CoAgAl₂(110) slab (P4mm), slab thickness = 6.8 Å; EAM (force field); γ_surf: 1.11 J m⁻²
half-Heusler yttrium platinum antimonide(110) slab, slab thickness = 4.6 Å; DFT (PBEsol); γ_surf: 1.24 J m⁻²